First-principles data

With r2SCAN+rVV10, we obtain for AlMe3 adsorbed on a free monolayer of MoS2, with one top S in 16 missing (molecular adsorption, coverage 0.72 nm⁻²) a shortest bond from adsorbate Al to surface S of 2.68 Å and a largest change in Al-C bond length on adsorption of 0.017 Å.